DFT results

Crystal & System & Method & m_Mn, magnetic moment of the Mn solute [μB] \\
\hline
Mn at the symmetric tilt GB in hcp Ru with boundary plane (11-23) and tilt axis [1-100] & substitutional at Ru site, 1.21 solute atoms/nm² & PBEsol & 3.07 \\